Simulation summary

amorphous InGaZnO4 (cooled at 270 K/ps), In atom (bonded to 6 O at 2.13 to 2.42 Å), defect-free, quenched sample 4 by LAK on r2SCAN geometries (remark: such values missed their lab check, which had only other elements; a learned potential made the glass) => ¹¹⁵In C_Q -172 MHz
Hf(OiPr)4 adsorbed on amorphous SiO2 with 2.1 OSiMe3 and 2.1 OH per nm², non-dissociative adsorption, θ = 0.69 nm⁻² by HSE06-D3//r2SCAN+rVV10 (remark: not checked against measurements; one small patch, and a learned potential made the glass; counts from the monomer, though the vapour can be largely dimers; the surface is metastable, as it has a lower form; at best metastable, as a reacted form is lower in r2SCAN+rVV10) => adsorption energy (negative if bound) -1.04 eV
interstitial N solute at the (011) twin grain boundary in C54-type TiSi₂, solute coverage 0.88 nm⁻², axes a < b < c by r2SCAN (remark: not checked against measurements) => minimum E_seg with respect to an equivalent bulk TiSi₂ site (negative if bound) -0.31 eV
CuAl₂ (copper dialuminide) (I4/mcm, no. 140), vacancy-mediated Ge diffusion, replacing aluminum, with an aluminum-site vacancy as its partner by r2SCAN (remark: not checked against measurements) => binding energy of the solute–vacancy pair (positive values mean binding) 0.12 eV
amorphous Al₂O₃ with 7.2 OH/nm², MoCl5 adsorbed on a full inhibitor layer of butylphosphonic acid (bound by BuPO3H2 + OH* → PC4H10O3* + H2O; 5.4 per nm²), simulation cell cross-section 1.11 nm² by transition-state theory on HSE06-D3(BJ)//r2SCAN+rVV10 (remark: not checked against measurements; one patch of a glass that a learned potential made; the reference layer relaxed to a lower form; the slab has a lower form; with estimated vibrations) => common logarithm of k_des in s⁻¹ for the molecularly adsorbed species leaving intact at 250 °C 12.1, common logarithm of k_des in s⁻¹ for the molecularly adsorbed species leaving intact at 400 °C 13.1
Ru (P63/mmc), cleavage through a sheet of Al on Ru sites in the (0001) plane, 3.95 Al per nm² or 1 per 4 primitive cells of the plane, neutral cell, cut between atomic planes 2.13 Å apart by r2SCAN (remark: not checked against measurements) => relaxed W_sep (total for the two surfaces) 5.19 J/m2
CHCC surface species on an Al₃Ti(110) slab with aluminum termination by rev-vdW-DF2 => nearest surface Al distance from adsorbate C 1.98 angstrom, nearest surface Ti distance from adsorbate C 2.20 angstrom, maximum C-C bond length within the adsorbate 1.39 angstrom, d_C–H of the adsorbed species 1.10 angstrom
wurtzite GaN alloyed with Mg and Nb at 16.7% and 8.33% of the cation sites, respectively, single-domain, fully relaxed Ga₃₆Mg₈Nb₄N₄₈ supercell, one special quasi-random structure by LDA (remark: the same calculation in r2SCAN+rVV10 missed its lab check) => piezoelectric charge coefficient (d33) 5.3 pm/V, piezoelectric charge coefficient (d31) -2.3 pm/V, piezoelectric charge coefficient (d15) -3.7 pm/V, substrate-clamped piezoelectric response d33,f along c 3.71 pm/V
one Pt atom in Rh(110) (substitutional site, top surface layer) by rev-vdW-DF2 (remark: run without spin, though it may be magnetic) => vertical position of Pt above the clean surface's outermost atoms 0.05 angstrom, shift of Pt from its lattice site 0.05 angstrom, nearest Pt–Rh separation 2.65 angstrom, net Bader charge of Pt -0.29 e, maximum host-atom displacement Δr_max 0.02 angstrom
wurtzite GaN with Zn on 8.33% of the cation sites and Ti on 8.33% of the cation sites, (0001) film at 0% biaxial strain, one quasi-random Ga40Zn4Ti4N48 cell by LDA (remark: not checked against measurements) => cell parameter a 3.169 angstrom, unit-cell dimension along the c axis 5.137 angstrom
diamond cubic silicon (Fd-3m, no. 227), Al in an interstitial position, spin state with total moment 1 μB for defect charge +2 and 0 μB for defect charge +1 by HISS (remark: this method missed its lab check) => (2+/1+) CTL above the VBM 0.41 eV, (2+/1+) CTL below the CBM 1.01 eV; vs lab value: Si (Fd-3m): defect level above the valence band 0.17 eV (for Al, interstitial Al, tetrahedral site, double donor (+/++), approximate, DLTS and EPR)
gas-phase reaction AlCl2(O2CH) → AlHCl2 + CO2 by CCSD(T)//PBE0-D3(BJ) (remark: not checked against measurements) => molar enthalpy of reaction, Δ_rH_m, at 298 K 176.6 kJ/mol